Formula & System & Method & Remark & Result \\
\hline
amorphous Ga-Zn oxide (Ga:Zn = 1:5) & Zn atom (bonded to 4 O; 3.14 Å from the defect) at an O vacancy with one H 2.5 Å away (charge -1; as H on metal; the missing O was bonded to 1 Ga and 3 Zn; the metals nearest to the vacant site are Ga at 1.6 Å, Zn at 1.6 Å, Zn at 1.7 Å, Zn at 2.5 Å and Ga at 3.2 Å) & HSE06 on r2SCAN geometries & such values missed their lab check; a learned potential made the glass; metals trap two of the electrons, and in HSE06 such forms are almost never as stable as charge +1 & ⁶⁷Zn quadrupole coupling C_Q (eQV_zz/h) 15.5 MHz \\
amorphous gallium zinc oxide with an atomic Ga:Zn ratio of 1:2 & Zn atom (bonded to 4 O; 3.32 Å from the defect) at an O vacancy holding one H (charge -1; as H on metal; the missing O was bonded to 1 Ga and 3 Zn; nearest metals Zn at 1.3 Å, Ga at 1.7 Å, Zn at 2.0 Å, Zn at 2.1 Å and Zn at 3.2 Å) & LAK on r2SCAN geometries & such values missed their lab check; a learned potential made the glass; it may ionize in a larger cell; metals trap two of the electrons, and in HSE06 such forms are almost never as stable as charge +1 & ⁶⁷Zn quadrupole coupling C_Q (eQV_zz/h) 32.6 MHz \\
amorphous Ga-Zn oxide (Ga:Zn = 1:1) & Zn atom (bonded to 4 O; 3.90 Å from the defect) at an O vacancy (charge 0; the missing O was bonded to 2 Ga and 1 Zn; nearest metals Zn at 1.4 Å, Ga at 1.7 Å, Ga at 3.0 Å, Ga at 3.1 Å and Ga at 3.4 Å) & LAK on r2SCAN geometries & such values missed their lab check; a learned potential made the glass & ⁶⁷Zn quadrupole coupling C_Q (eQV_zz/h) 36.3 MHz \\
amorphous indium zinc oxide with an atomic In:Zn ratio of 2:1 & Zn atom (with a share of the trapped electrons; neighbours O at 1.92, 2.00 and 2.02 Å; nearest metal Zn at 2.41 Å; 1.82 Å from the defect) at an O vacancy with one H 3.7 Å away (charge -1; as H on metal; the missing O was bonded to 1 In and 2 Zn; the metals nearest to the vacant site are Zn at 1.7 Å, In at 1.8 Å, Zn at 1.8 Å, Zn at 3.0 Å and In at 3.4 Å) & r2SCAN & such values missed their lab check; a learned potential made the glass; it may ionize in a larger cell; metals trap two of the electrons, and in HSE06 such forms are almost never as stable as charge +1 & ⁶⁷Zn quadrupole coupling C_Q (eQV_zz/h) -10.8 MHz; asymmetry parameter of the nuclear quadrupole interaction 0.55 \\
amorphous indium zinc oxide with an atomic In:Zn ratio of 1:3 & Zn atom (bonded to 4 O; 2.34 Å from the defect) at an O vacancy holding two H (charge +2; as one H on metal and a hydroxyl; the missing O was bonded to 1 In and 3 Zn; nearest metals In at 1.9 Å, Zn at 2.2 Å, Zn at 2.2 Å, Zn at 2.3 Å and In at 3.3 Å) & HSE06 on r2SCAN geometries & such values missed their lab check; a learned potential made the glass & ⁶⁷Zn quadrupole coupling C_Q (eQV_zz/h) 29.4 MHz \\
amorphous In-Ga-Zn oxide (In:Ga:Zn = 2:1:3) & Zn atom (bonded to 5 O; 3.41 Å from the defect) at an O vacancy (charge +2; the missing O was bonded to 1 In, 1 Ga and 2 Zn; nearest metals Zn at 2.1 Å, Zn at 2.3 Å, In at 2.4 Å, Ga at 2.4 Å and Zn at 3.3 Å) & HSE06 on r2SCAN geometries & such values missed their lab check; a learned potential made the glass & ⁶⁷Zn quadrupole coupling C_Q (eQV_zz/h) 26.0 MHz \\
amorphous indium zinc oxide with an atomic In:Zn ratio of 1:1 & Zn atom (bonded to 4 O; 3.90 Å from the defect) at interstitial H (charge -1; as H on metal; nearest metals Zn at 1.6 Å, Zn at 1.7 Å, In at 3.3 Å, Zn at 3.5 Å and In at 3.6 Å) & r2SCAN & such values missed their lab check; a learned potential made the glass; usually not the lowest form at this charge & ⁶⁷Zn quadrupole coupling C_Q (eQV_zz/h) 32.5 MHz; asymmetry parameter of the nuclear quadrupole interaction 0.39 \\
amorphous gallium zinc oxide with an atomic Ga:Zn ratio of 2:1 & Zn atom (bonded to 4 O; 3.85 Å from the defect) at an O vacancy holding one H (charge +1; as H on metal; the missing O was bonded to 3 Ga; nearest metals Ga at 1.8 Å, Ga at 1.9 Å, Ga at 2.8 Å, Ga at 3.5 Å and Ga at 3.7 Å) & r2SCAN & such values missed their lab check; a learned potential made the glass; includes a lasting rearrangement of the glass & ⁶⁷Zn quadrupole coupling C_Q (eQV_zz/h) 12.4 MHz; asymmetry parameter of the nuclear quadrupole interaction 0.48 \\
melt-quenched amorphous InGaZnO$_{4}$ (quench rate 3 K/ps) & Zn atom (bonded to 4 O at 1.95 to 2.13 Å), non-defective cell, melt-quench realization 6 & r2SCAN & such values missed their lab check; a learned potential made the glass & ⁶⁷Zn quadrupole coupling C_Q (eQV_zz/h) -18.6 MHz; asymmetry parameter of the nuclear quadrupole interaction 0.58 \\
amorphous In-Ga-Zn oxide (In:Ga:Zn = 1:1:4) & Zn atom (bonded to 4 O; 3.23 Å from the defect) at interstitial H (charge -1; as a hydroxyl; nearest metals Ga at 2.4 Å, Ga at 2.6 Å, Ga at 2.6 Å, Zn at 2.7 Å and Zn at 2.8 Å) & LAK on r2SCAN geometries & such values missed their lab check; a learned potential made the glass; it may ionize in a larger cell; metals trap two of the electrons, and in HSE06 such forms are almost never as stable as charge +1; includes a lasting rearrangement of the glass & ⁶⁷Zn quadrupole coupling C_Q (eQV_zz/h) -8.6 MHz \\
amorphous In-Ga-Zn oxide (In:Ga:Zn = 1:2:1) & Zn atom (neighbours O at 1.98, 2.01, 2.10 and 2.38 Å; H at 1.78 Å; nearest metal Ga at 3.11 Å; 1.78 Å from the defect) at an O vacancy with one H 2.3 Å away (charge -1; as H on metal; the missing O was bonded to 1 In, 2 Ga and 1 Zn; the metals nearest to the vacant site are Ga at 1.6 Å, In at 1.7 Å, Ga at 2.5 Å, Zn at 2.6 Å and In at 3.7 Å) & HSE06 on r2SCAN geometries & such values missed their lab check; a learned potential made the glass; metals trap two of the electrons, and in HSE06 such forms are almost never as stable as charge +1 & ⁶⁷Zn quadrupole coupling C_Q (eQV_zz/h) -10.7 MHz; asymmetry parameter of the nuclear quadrupole interaction 0.73 \\
amorphous gallium zinc oxide with an atomic Ga:Zn ratio of 5:1 & Zn atom (bonded to 4 O; to 5 O without the defect; 3.86 Å from the defect) at an O vacancy holding one H (charge +1; as H on metal; the missing O was bonded to 3 Ga; nearest metals Ga at 1.7 Å, Ga at 2.7 Å, Ga at 2.8 Å, Ga at 3.1 Å and Ga at 3.4 Å) & r2SCAN & such values missed their lab check; a learned potential made the glass & ⁶⁷Zn quadrupole coupling C_Q (eQV_zz/h) 38.8 MHz; asymmetry parameter of the nuclear quadrupole interaction 0.80 \\
amorphous indium zinc oxide with an atomic In:Zn ratio of 1:5 & Zn atom (bonded to 4 O at 1.95 to 2.03 Å) (the higher in coupling of 2 such), non-defective cell, melt-quench realization 4 & HSE06 on r2SCAN geometries & such values missed their lab check; a learned potential made the glass & ⁶⁷Zn quadrupole coupling C_Q (eQV_zz/h) 14.5 MHz \\
amorphous In-Ga-Zn oxide (In:Ga:Zn = 1:4:1) & Zn atom (bonded to 4 O at 1.94 to 2.03 Å), defect-free, quenched sample 6 & HSE06 on r2SCAN geometries & such values missed their lab check; a learned potential made the glass & ⁶⁷Zn quadrupole coupling C_Q (eQV_zz/h) -19.1 MHz \\
amorphous oxide with a metal composition of In:Ga:Zn = 3:1:1 & Zn atom (bonded to 4 O; 2.29 Å from the defect) at an O vacancy holding one H (charge +1; as H on metal; the missing O was bonded to 2 In and 2 Zn; nearest metals Zn at 1.5 Å, In at 2.2 Å, In at 2.3 Å, Zn at 2.3 Å and Zn at 3.4 Å) & LAK on r2SCAN geometries & such values missed their lab check; a learned potential made the glass & ⁶⁷Zn quadrupole coupling C_Q (eQV_zz/h) 24.4 MHz \\
amorphous oxide with a metal composition of In:Ga:Zn = 1:3:6 & Zn atom (bonded to 4 O; 3.61 Å from the defect) at interstitial H (charge -1; as a hydroxyl; nearest metals Zn at 2.5 Å, Ga at 2.5 Å, Zn at 2.5 Å, Ga at 2.7 Å and Zn at 3.0 Å) & LAK on r2SCAN geometries & such values missed their lab check; a learned potential made the glass; metals trap two of the electrons, and in HSE06 such forms are almost never as stable as charge +1; includes a lasting rearrangement of the glass & ⁶⁷Zn quadrupole coupling C_Q (eQV_zz/h) -21.0 MHz \\
amorphous oxide with a metal composition of In:Ga:Zn = 1:1:2 & Zn atom (bonded to 4 O; 2.95 Å from the defect) at an O vacancy (charge +2; the missing O was bonded to 2 In and 2 Zn; nearest metals Zn at 2.3 Å, In at 2.3 Å, In at 2.4 Å, Zn at 2.9 Å and Zn at 3.2 Å) & r2SCAN & such values missed their lab check; a learned potential made the glass; includes a lasting rearrangement of the glass & ⁶⁷Zn quadrupole coupling C_Q (eQV_zz/h) -31.1 MHz; asymmetry parameter of the nuclear quadrupole interaction 0.83 \\
amorphous In-Zn oxide (In:Zn = 1:2) & Zn atom (bonded to 5 O at 1.98 to 2.39 Å), defect-free, quenched sample 7 & HSE06 on r2SCAN geometries & such values missed their lab check; a learned potential made the glass & ⁶⁷Zn quadrupole coupling C_Q (eQV_zz/h) 35.1 MHz \\